crystal; system; theory; remark; Si···Si separation between the attacked centre and the departing atom [Å]; distance between the attacked Si and the attacking H of the molecule [Å]; distance of the transferred hydrogen from the incoming molecule's attacking hydrogen [Å]; distance between the leaving Si and the transferred H [Å]
hydrogenated amorphous silicon, with 10% H (modelled as H12Si108); reaction Si-Si + H2 → Si-H + H-Si of one molecule with one Si-Si bond, at one 2.34 Å bond picked for a low transition state, with the attacked Si bonded to 4 Si, and the leaving Si to 4 Si at angles of 93°, 104° and 139° to the bond, with the molecule beside it, before it reacts; r²SCAN+rVV10; a learned potential made the glass; 2.34; 3.10; 0.76; 3.19